Calculated properties

formula & system & functional & remark & result \\
\hline
clean ($\bar{1}$11) face of ZrO$_{2}$ in the monoclinic phase & Si atom (bonded to 3 Cl and Si) of intact adsorbed Si2Cl6, coverage 0.75 per nm² & PBEsol ΔSCF on r²SCAN+rVV10 geometries & not checked against measurements; at best metastable, as a reacted form is lower & Si 2p3/2 BE shift (reference: Si attached to Si and 3 Cl in Si$_{2}$Cl$_{6}$ vapor) -1.67 eV \\
clean Ru(0001) & Si atom (in Cl3Si; bonded to 3 Cl, and to Ru of the surface) of the adsorbed product of the step SiCl4 → SiCl3* + Cl*, coverage 0.99 per nm² & PBEsol ΔSCF on r²SCAN+rVV10 geometries & not checked against measurements; the product may have lower forms & E$_{B}$(Si 2p3/2) + Φ(adsorbate-free surface) − E$_{B}$(Si 2p3/2 of Si bonded to 4 Cl in gas-phase SiCl$_{4}$) -3.48 eV \\
bare monoclinic HfO2(-111) & Si atom (in I3Si; bonded to 3 I, and to O of the surface) of reacted SiI4 (split into I3Si (on Hf and O) and I (on Hf)), coverage 0.76 per nm² & PBEsol ΔSCF on r²SCAN+rVV10 geometries & not checked against measurements; other products may be lower & Si 2p3/2 CLS relative to Si coordinated to 4 I in an isolated SiI$_{4}$ molecule -0.74 eV \\
α-cristobalite SiO$_{2}$(101) surface with 4.9 single silanol groups per nm² & Si atom (in a molecule with no bond to the surface; bonded to 2 H and 2 N) of intact adsorbed SiH2(NMe2)2, coverage 0.61 per nm² & HSE06 ΔSCF on r²SCAN+rVV10 geometries & not checked against measurements & core-level Si 2p3/2 binding-energy shift (relative to Si bonded to 2 H and 2 N in gaseous SiH2(NMe2)2) 0.50 eV \\
bare β-Si$_{3}$N$_{4}$ (0001) surface & Si atom (in C6H14NSi; bonded to 2 H and N, and to N of the surface) of reacted SiH3(NiPr2) (split into C6H14NSi (on N and Si), H (on Si) and 2 × H (on N)), coverage 0.67 per nm² & HSE06 ΔSCF on r²SCAN+rVV10 geometries & not checked against measurements; the surface is metastable, as it has a lower form; other products may be lower & Si 2p3/2 core-level shift (CLS) referenced to Si coordinated by 3 H and N in gas-phase SiH$_{3}$(NiPr$_{2}$) 0.08 eV \\
Si$_{0.5}$Ge$_{0.5}$(100)-(2×1):Cl with one Cl per dimer atom & Si atom (in SiH3; bonded to 3 H, and to Cl of the surface) of reacted Si2H6 (split into ClH3Si (with Cl from the slab, with no bond to the surface) and SiH3 (on Ge)), coverage 0.82 per nm² & PBEsol ΔSCF on r²SCAN+rVV10 geometries & not checked against measurements; one random arrangement of the alloy; other products may be lower & Si 2p3/2 BE shift (reference: Si attached to Si and 3 H in Si$_{2}$H$_{6}$ vapor) 0.13 eV \\
GaN(10$\bar{1}$0) (clean surface) & Si atom (bonded to 2 H and 2 I) of intact adsorbed SiH2I2, coverage 1.01 per nm² & PBEsol ΔSCF on r²SCAN+rVV10 geometries & not checked against measurements; at best metastable, as a reacted form is lower; less sure, as electrons probably drifted into a level that the hole pulls down & Si 2p3/2 XPS chemical shift vs. Si bonded to 2 H and 2 I in SiH$_{2}$I$_{2}$ vapor -0.59 eV \\
clean Ir(111) & Si atom (in C8H20N2Si; bonded to 2 N, and to 2 Ir of the surface) of reacted SiH2(NHtBu)2 (split into C8H20N2Si (on Ir) and 2 × H (on Ir)), coverage 0.63 per nm² & RPBE ΔSCF on r²SCAN+rVV10 geometries & not checked against measurements; other products may be lower & core-level Si 2p3/2 binding-energy shift (relative to Si bonded to 2 H and 2 N in gaseous SiH2(NHtBu)2, after adding the adsorbate-free surface's work function) -0.88 eV \\